| Crystal | Symmetry | System | Method | net magnetization [μ_B/atom] |
|---|---|---|---|---|
| CoPt7Ni6 | C2/m | +0.5% uniaxial strain along [001] | DFT-LDA | 0.5 |
| Fe2Co3Ni3 | P4mm | - | GGA-PBE | 1.5 |